| Crystal | System | Theory | Remark | E_ads (negative for stable adsorption) [eV] |
|---|---|---|---|---|
| HNMe2 adsorbed on α-cristobalite SiO2(101) with 2.4 OSiMe3 and 2.4 OH per nm² | intact molecule, surface coverage 0.61 nm^-2 | RPA+rSE@PBEsol//r²SCAN+rVV10 | not checked against measurements; distant slab atoms move, so it may depend on the cell's size; one of several forms of this termination | -0.66 |